formula, symmetry, system, theory, remark, result
In2ZnY, "P4/mmm, no. 123", "Y_In (q = 0), 32-atom cell", r²SCAN, -, average displacement of first-nearest-neighbor atoms away from the defect site 0.047 Å; largest atomic shift in the host crystal 0.332 Å
SnPbO3(110) surface, "C2/m, no. 12", 12.7 Å film, vdW-DF2, -, IP 5.8 eV
AgRb2PS4(100) surface, "P-1, no. 2", 11.5 Å film, GGA-PBEsol, -, E_vac − E_CBM 1.9 eV
ordered Sn0.5Ge0.25Si0.25, "Pm, no. 6", -, PET-OMAD-S (machine-learned potential), -, "modulus of rigidity (Hill average) 24.56 GPa; VRH-averaged elastic modulus E 63.88 GPa; Poisson's ratio (Hill) 0.300; theoretical Vickers hardness (H_v, empirical model) 3.709 GPa; speed of sound (longitudinal, polycrystalline) 4.105 km s⁻¹; S-wave velocity of the polycrystalline material 2.193 km s⁻¹"
AgW6, "C2/m, no. 12", -, PET-OMat-S (machine-learned potential), -, "modulus of rigidity (Hill average) 96.37 GPa; VRH-averaged elastic modulus E 257.5 GPa; Poisson's ratio (Hill) 0.336; speed of sound (longitudinal, polycrystalline) 4.710 km s⁻¹; S-wave velocity of the polycrystalline material 2.340 km s⁻¹; Θ_D (elastic) 308.2 K"
Ta2ReS5Se, Cm, "neutral Ta vacancy, 36-atom cell", rVV10, -, mean density of states in a window of roughly ±0.4 eV centred on E_F 0.490 states/eV per atom
PbBa4At4(110) surface, "C2/m, no. 12", 9.6 Å film, N12-SX, -, IP 3.0 eV
2H-VS2, -, "Ta_V, 1 in 8", rev-vdW-DF2, -, ΔE_sub -0.3 eV
Zr5Sb3P, "P6_3/mcm, no. 193", "Sb_Zr (q = 0) (17-fold site), 36-atom cell, from the pure elements", LDA, doubtful: it includes the strain energy of another functional's geometry, formation energy E_f 3.5 eV
ordered ZnS0.5Se0.5, "Pmc2_1, no. 26", -, WC, -, V/N 21 A^3/atom
RhLa2As2, "P6_3/mmc, no. 194", -, rev-vdW-DF2, doubtful: it includes the strain energy of another functional's geometry, enthalpy of formation -1.2 eV/atom
Hg2Zn3Se5, Cm, "neutral Se-on-Hg antisite (site 2 of 2), 30-atom cell", HSE, -, computed widest band gap in the vicinity of the Fermi level 1.282 eV; computed electronic gap between occupied and empty levels 1.282 eV
Bi2MgSrCs2, "P-4m2, no. 115", "Ag_Mg, 1 in 4", GGA-PBEsol, "doubtful: the moment doesn't fit the electron count, so bands are partly filled on this k-mesh", total spin moment m_s of the cell 0.724 μB; largest atomic spin magnetic moment 0.075 μB
Sn3TeSe8, -, "Bi_Se (next to 3 Sn) in a sheet, 1 in 24", HSE, -, computed widest band gap in the vicinity of the Fermi level 0.771 eV; computed electronic gap between occupied and empty levels 0.000 eV
Zn9CaSr2, "C2/m, no. 12", -, r²SCAN, -, lattice parameter a 9.705 Å; lattice constant b 5.605 Å; cell parameter along the c axis 9.264 Å; D_calc 5.652 g cm⁻³; mean NN distance 2.776 Å; β (conventional cell) 110.4 deg
GeSiCSn(100) surface, "Pmm2, no. 25", 12.6 Å film, HSE, -, electron work function 4.7 eV
V2Nb3C2N3, "P3m1, no. 156", "v_V (q = 0) (next to 3 C and 3 N), 40-atom cell, from the pure elements", PET-OMAD-S (machine-learned potential), -, formation energy E_f 5.2 eV
ordered Sn0.6Si0.3Ge0.1, "R3m, no. 160", -, r²SCAN, -, computed electronic band gap 0.0 eV
SnZnSeTe, Cm, "Sb substituting for Se, 1 in 9", r²SCAN+rVV10, -, lattice parameter a 12.18 Å; lattice constant b 4.204 Å; cell parameter along the c axis 4.406 Å; mean nearest-neighbor distance d_NN of the dopant site 2.732 Å; volumetric strain based on volume per atom -0.196 %
ordered TiMnCoSn0.25Ge0.75, "P-43m, no. 215", -, HSEsol, -, computed electronic band gap 1.1 eV
In4S3Se3, Pm, "sheet, 2 layers", r²SCAN+D3(BJ), doubtful, E_vac − E_CBM 4.4 eV
fct PtCo, -, "Ir_Pt, 6.25% Ir", TM, -, mean density of states in a window of roughly ±0.4 eV centred on E_F 1.019 states/eV per atom; spin polarisation near the Fermi level -49.45 %; total spin moment m_s of the cell 36.5 μB; largest atomic spin magnetic moment 1.944 μB
InGa3Al2As6, C2, "(100) surface, 6.1 Å film", HSE, -, mean NN distance 2.462 Å; slab thickness between the outermost nuclei 4.756 Å; closest atom–atom distance 2.438 Å
ordered Hf1.5Zr0.5Rh, "P4mm, no. 99", -, r²SCAN+SOC, -, mean density of states in a window of roughly ±0.4 eV centred on E_F 0.723 states/eV per atom